At the r²SCAN on HSE06 geometries level, C<sub>O</sub>-Cu<sub>i</sub> in sapphire (alumina) (charge +1, spin 1, about C1 symmetry, nucleus: O with 4 Al at 1.92 to 2.07 Å and 1 Cu at 2.10 Å, 2.8 Å from the atom with the most spin) (remark: in a test radical the isotropic part was over 25% off the all-electron value) shows a ¹⁷O isotropic hyperfine coupling constant of -20.6 MHz and an anisotropic ¹⁷O hyperfine coupling constant b (A∥ = a + 2b) of -4.90 MHz.
According to HSE, O<sub>i</sub>-O<sub>i</sub> in polar orthorhombic hafnium oxide in Pca2<sub>1</sub> (charge -1, spin 1/2, about C1 symmetry, nucleus: O with 1 O at 2.01 Å and 3 Hf at 2.05 to 2.47 Å, part of the defect and with the most spin) (remark: this charge is never the stable one; the electron may be partly the host's own) has a ¹⁷O isotropic hyperfine coupling constant of -62.9 MHz, an anisotropic ¹⁷O hyperfine coupling constant b (A∥ = a + 2b) of -90.7 MHz, an oxygen-17 quadrupole coupling constant (QCC) of -8.23 MHz, a quadrupole asymmetry parameter of 0.24, a Voronoi atomic spin population ρ of 0.551 electrons and a local s-channel spin population (PAW-sphere projection) of 0.011 electrons.